1. reaction Rh(C2H4)2(Cp)* → Rh(C2H4)(Cp)* + C2H4* on Al/Rh-terminated RhAl(110): optB88-vdW//rev-vdW-DF2 (remark: the same calculation in rev-vdW-DF2 missed its lab check; only an estimate, as no saddle converged) reaction barrier measured from the adsorbed reactant 1.42 eV, E$_a$,app (from the gas-phase reactant) 0.57 eV
2. gaseous Ni(CO), name: carbonylnickel: binary-encounter-Bethe (BEB) theory on Hartree-Fock orbitals with an ωB97M-V threshold (remark: not checked against measurements; its ionization threshold is unsure; Hartree-Fock's electronic state may differ from DFT's) maximum total electron ionization cross section σ$_{max}$ 6.68 Å², electron energy at the ionization cross section maximum 112 eV